Calculated properties

Calculations on Mo_Re in ReO2F3 (P2_1/c) (site fraction 1/8) with rVV10 yield a calculated widest gap near the Fermi level of 2.679 eV and a calculated gap between filled and empty levels of 0.714 eV.